DFT results

Within DFT-PBE, the tungsten titanium oxide WTiO4 [Cmmm, No. 65] (-1% uniaxial strain along [001]) is found to have an electronic DOS in a window of about ±0.2 eV centered on the Fermi energy of 0.622 states/eV per atom, a ΔE vs. the undeformed cell of 0.954 meV per atom and a uniaxial stress σ (positive in tension) of -2.835 GPa. CaPd5 intermetallic [P6/mmm, No. 191] (on the lattice of SrPd5) was studied in DFT (LDA), where its mean nearest-neighbor separation equals 2.717 Å and its mean Ca-site bond distance (CN = 18) equals 3.303 Å. alpha-mercury(II) sulfide (-2.25% biaxial strain in the (10-10) plane) was studied in PBE+D3(BJ) (remark: doubtful), where its conduction-band effective mass equals 0.68 m0. In experiments on unstrained HgS (sphalerite, F-43m), the electron mass is 0.045 m_e. Cd3SeTe2 [P3m1, No. 156] (-1% uniaxial strain along [0001]) was studied in bond-order (force field), where its ΔE vs. the undeformed cell equals 0.537 meV per atom and its uniaxial stress σ (positive in tension) equals -0.552 GPa. Within PET-OMat-S (machine-learned potential), the gold yttrium telluride AuYTe2 [P3m1, No. 156] (remark: doubtful: it relaxed to a cell whose proportions differ from the given one's by over 8%) is found to have an incompressibility of 17 GPa. Within GFN1-xTB (tight binding), wurtzite indium mononitride (-2.25% biaxial strain in the (10-10) plane, other dimensions held) is found to have a frequency of the lowest Γ-point optical mode (negative values denote imaginary frequencies) of 65.17 cm^-1. Within DFT-PBEsol, SrNbSbS6 [P312, No. 149] (+3% uniaxial strain along [0001], other dimensions held) (remark: doubtful) is found to have an electronic DOS in a window of about ±0.2 eV centered on the Fermi energy of 0.112 states/eV per atom. Zn4SeS3 [P-43m] was studied in DFT-PBEsol (remark: without LO-TO splitting), where its highest-frequency Γ mode without LO–TO splitting equals 310 cm^-1.